{"compound": "amorphous InGaZnO4 (a-InGaZnO4)", "system": "O atom (bonded to 2 In and 1 Zn; 3.26 Å from the defect) at interstitial H (charge -1; as a hydroxyl; nearest metals Ga at 2.4 Å, Zn at 2.6 Å, In at 2.8 Å, Ga at 3.1 Å and Zn at 3.3 Å)", "method": "DFT-r2SCAN", "remark": "not checked against measurements; a learned potential made the glass; metals trap two of the electrons, and in HSE06 such forms are almost never as stable as charge +1; includes a lasting rearrangement of the glass; without the cell's charged background, about 0.2 eV higher per unit of positive charge; with the core hole its sign may differ", "O 1s XPS binding energy shift (initial-state approximation) referenced to the mean of all O sites in the defect-free film [eV]": -0.17, "ΔEB(O 1s, initial state) with respect to the same site in the defect-free cell [eV]": -0.03}